## La2Sc2Ga2O [I4/mmm, tetragonal]
DFT-r2SCAN results
bare intraband plasma frequency ħω_p: 1.59 eV
lowest bare plasma energy over all polarisations: 1.53 eV
lowest plasmon energy: 12.63 eV
αs (opaque sample): 49 %
visible light transmission (VLT) through a 10 nm film: 32 %
hyperbolic bandwidth: 0.00 eV